Simulation summary

When Al (Fm-3m) (in biaxial tension in (110), equal strains in the plane, free along its normal) is calculated with r²SCAN (remark: not checked against measurements; approximate; only a few wavevectors were tested), the soft-phonon-limited theoretical strength (true stress) is 11.7 GPa and the nominal biaxial strain at the first lattice instability is 12.3 %. We ran r²SCAN on NiAl (Pm-3m) (in biaxial tension in (100), equal strains in the plane, free along its normal) (remark: not checked against measurements; approximate; only a few wavevectors were tested) and found that its soft-phonon-limited theoretical strength (true stress) is 14.9 GPa and its nominal biaxial strain at the first lattice instability is 7.6 %.